First-principles data

clean Ru(0001), C atom (bonded to 3 H and O) of intact adsorbed Hf(MeCp)2Me(OMe), adsorbed at an areal density of 0.63/nm² / r²SCAN on r²SCAN+rVV10 geometries (remark: partly dissociated, with a bond stretched by over 18%; at best metastable, as a reacted form is lower) / atoms-in-molecules (AIM) charge on C in the ground state 0.47 e / Q_Bader of C (final state, incl. core-hole charge) -0.58 e / adsorbate's uptake of Bader electrons in response to core ionisation (overstates the charge transfer) 0.57
Ge segregant at the Ti-terminated Mo(110)/TiN(111) coincidence interface, substituting on the most open Mo site, one solute atom per 0.98 nm², matched at 14:13 surface cells, rotated by 0.8°, TiN strained by 0.2% and -2.7% / r²SCAN (remark: not checked against measurements; an idealized interface, with no sites tried inside the TiN) / E_seg vs. substitutional solute in bulk Mo (E_seg < 0: segregation favored) -0.51 eV